GGA-PBEsol run on rocksalt MgO/CaO (111) superlattice, 1/1 cation-layer stacking, stress-free, R-3m symmetry, a_pc ≤ b_pc ≤ c_pc (remark: the same calculation in PBEsol on the r2SCAN+rVV10 structure missed its lab check) finished: optical dielectric constant along the a axis = 3.65, ε^∞_bb = 3.65, optical dielectric constant along the c axis = 3.65
LDA run on perovskite-phase CaGeO₃, stress-free Pnma crystal, a ≤ b ≤ c along the pseudocubic cell edges (remark: the same calculation in PBEsol on the r2SCAN+rVV10 structure missed its lab check) finished: optical dielectric constant along the a axis = 4.38, ε^∞_bb = 4.42, optical dielectric constant along the c axis = 4.42
GGA-PBEsol run on anatase polymorph of TiO₂, (101) film, +1% epitaxial strain, C2/m phase, ideal anatase axes (remark: the same calculation in PBEsol on the r2SCAN+rVV10 structure missed its lab check) finished: optical dielectric constant along the a axis = 6.96, ε^∞_bb = 6.76, optical dielectric constant along the c axis = 6.29
GGA-PBEsol run on MgO in the rock-salt structure with Be occupying 4 of the 16 Mg sites in the cell, one quasi-random cell, (111) film clamped to the lattice of TiN, space group P1, pseudocubic axes a ≤ b ≤ c (remark: the same calculation in PBEsol on the r2SCAN+rVV10 structure missed its lab check; for one orientation of the dopants) finished: optical dielectric constant along the a axis = 3.19, ε^∞_bb = 3.20, optical dielectric constant along the c axis = 3.19